Calculated properties

NH2* → NH* + H* on N-precovered, Si-terminated tetragonal MoSi2(112) (9.7 N/nm²), simulation cell of 1.24 nm² in the surface plane
functional: harmonic transition-state theory on RPBE//rev-vdW-DF2
remark: the surface itself rearranges; the layer rearranges into a lower form than its reference; the layer has a lower arrangement that the search missed; the barrier may be too high, as the path starts above the reactants' lowest state; may include a further rebuilding of the surface; the barrier may be too low, as DFT didn't follow the whole path
log10 of the reverse reaction rate per site in s⁻¹ at unit coverages and 300 °C: -8.3

the reaction SiH4* → SiH3* + H* on Si-terminated C54-TiSi2(111) precovered with 17.6 Ti per nm², 1.36 nm² cell
functional: harmonic transition-state theory on r2SCAN+rVV10//rev-vdW-DF2
remark: the same calculation in rev-vdW-DF2 missed its lab check on clean surfaces' barriers; the program warned about an electronic state; an adsorbed state may be short-lived; the saddle is mainly another motion than the bond's breaking
log10 of the reverse reaction rate per site in s⁻¹ at unit coverages and 300 °C: -10.2

loss of one H from BH2OC(CH3)(CHC(CH3)(O))* to form BHOC(CH3)(CHC(CH3)(O))* and H* on ruthenium (0001)
functional: harmonic transition-state theory on optB88-vdW//rev-vdW-DF2
remark: the same calculation in rev-vdW-DF2 missed its lab check on barriers
log10 of the reverse reaction rate per site in s⁻¹ at unit coverages and 300 °C: 10.9
log10 of the reaction probability per incident gas molecule at 300 °C: 0.0

reaction step from Al(CH3)3F* and MoO2F* to Al(CH3)2F* and MoO2(CH3)F* on the Mo(110) facet
functional: harmonic transition-state theory on r2SCAN+rVV10//rev-vdW-DF2
remark: the same calculation in rev-vdW-DF2 missed its lab check on barriers; a pose with a barely broken bond is lower; close to its periodic image, so may depend on the cell's size; only an estimate, as no saddle converged
log10 of the reverse reaction rate per site in s⁻¹ at unit coverages and 300 °C: 6.5

reaction HCl* + O* → OH* + Cl* on Al-terminated θ-CuAl2(001)
functional: harmonic transition-state theory on optB88-vdW//rev-vdW-DF2
remark: the same calculation in rev-vdW-DF2 missed its lab check on barriers; a lower minimum than the products' lies just after the saddle; no saddle, as the path falls straight to the products
log10 of the reverse reaction rate per site in s⁻¹ at unit coverages and 300 °C: 7.4

reaction Mo(N(CH3)2)(NH)* + H* → Mo(NH)* + HN(CH3)2* on Mo/N-terminated β-Mo2N(001)
functional: harmonic transition-state theory on optB88-vdW//rev-vdW-DF2
remark: the same calculation in rev-vdW-DF2 missed its lab check on barriers; the program warned about an electronic state; the saddle is only one stage's, and another may be higher; a much lower path may exist; DFT didn't follow the whole path
log10 of the reverse reaction rate per site in s⁻¹ at unit coverages and 300 °C: 6.1

the reaction cyclo[BBB]* → BBB* on Rh(211)
functional: harmonic transition-state theory on RPBE//rev-vdW-DF2
remark: the surface itself rearranges; the saddle has no imaginary mode on a rigid slab; the barrier may be too low, as DFT didn't follow the whole path
log10 of the reverse rate coefficient in s⁻¹ at 300 °C: 2.6

surface dissociation step SiClI2* + * → SiClI* + I* on Ni/Si-terminated NiSi(111)
functional: harmonic transition-state theory on RPBE//rev-vdW-DF2
remark: the surface itself rearranges; a bond is so stretched that an adsorbate may be little more than its pieces
log10 of the reverse reaction rate per site in s⁻¹ at unit coverages and 300 °C: 5.3